First-principles data

Within r²SCAN, Ta₄AlC₃ MAX phase (600 K) is found to have a median velocity of phonons carrying heat along the worst-conducting direction of 1.4 km s⁻¹ and a median relaxation time τ of the heat carriers in the most thermally resistive direction of 25 ps. Within r²SCAN+rVV10, GaCrSe₃ [Cmc2₁] (300 K) is found to have a median velocity of phonons carrying heat along the worst-conducting direction of 1.3 km s⁻¹ and a median relaxation time τ of the heat carriers in the most thermally resistive direction of 120 ps. NiAu2F8 [P21/c] (at 300 K) was studied in r²SCAN+U, where its median phonon group velocity (heat-carrying modes, κ_max direction) equals 1.3 km s⁻¹ and its median lifetime of heat-carrying phonons along the direction of highest thermal conductivity equals 8.5 ps. Within r²SCAN+rVV10, Ba2LaAlS5 [Cmc21] (at 600 K) is found to have a median velocity of phonons carrying heat along the worst-conducting direction of 1.7 km s⁻¹ and a median relaxation time τ of the heat carriers in the most thermally resistive direction of 9.9 ps.